Calculated properties

We ran r²SCAN on Si4Te5Se3 (space group I-4c2) and found that its bulk elastic modulus is 11 GPa. When Re3CoSi4 (space group R3) is calculated with r²SCAN, the volume is 13 Å³/atom. When NaCdInI4 (space group Pnma) is calculated with r²SCAN, the computed band gap Eg is 2.1 eV. We ran a learned potential on LiNbO3-type ZnTiO3 (space group R3c) (pair: Ti Zn) and found that its minimum ΔE_swap for one atom pair (MLIP energies and geometries, no DFT relaxation) is 0.48 eV and its ΔE of the lowest-energy other atomic arrangement vs. the reference crystal by machine-learning force field (minimal cells, or any cell if clearly more stable than the reference, MLFF-relaxed and not DFT-relaxed) is -25 meV per atom. We ran r2SCANh on Ga17Sn6SbO40 (space group P1) and found that its volume is 12 Å³/atom. We ran r²SCAN on ErHfN2 (space group Fd-3m) and found that its ρ_calc is 12.34 g/cm3, its E_hull (compound itself excluded from the hull) is -13 meV per atom and its total DOS at the Fermi energy is 0.20 per eV per atom. When the (101) surface of InSb2Se3S3 (space group Cm) is calculated with r2SCAN+rVV10, the E_surf is 0.2 J/m^2. When TiTaCo3Ga (space group P3m1) is calculated with r²SCAN, the mean formation energy of a set of vacancies is 1.59 eV.